DFT results

When BaRuZn2Ge (space group P4/mmm) is calculated with r²SCAN, the perceptual lightness L* is 69, the color coordinate a* is 2, the color parameter b* is -2 and the CIE 1976 a,b chroma is 2.
We ran r²SCAN on Au8Pd6Mg (space group R-3, rhombohedral) and found that its perceptual lightness L* is 80, its color coordinate a* is 0.00, its color parameter b* is 1 and its CIE 1976 a,b chroma is 1.